First-principles data

According to PBEsol, fluorine atoms randomly occupying molybdenum lattice sites in Mo in Im-3m, no. 229 (3.0 per 100 lattice sites) (remark: many defects may have changed form on relaxing) has a typical distance from F to the nearest F of 5.75 Å, a typical distance from F to the nearest Mo of 2.19 Å and a typical distance from Mo to the nearest Mo of 2.67 Å.
At the PBEsol level, fluorine atoms randomly occupying rhodium lattice sites in AlRh in Pm-3m, no. 221 (6.1 per 100 lattice sites, or 12% of the Rh sites) (remark: many defects may have changed form on relaxing) shows a typical distance from F to the nearest F of 2.81 Å, a typical distance from F to the nearest Rh of 2.65 Å, a typical distance from F to the nearest Al of 1.94 Å, a typical distance from Rh to the nearest Rh of 2.92 Å, a typical distance from Rh to the nearest Al of 2.54 Å and a typical distance from Al to the nearest Al of 2.91 Å.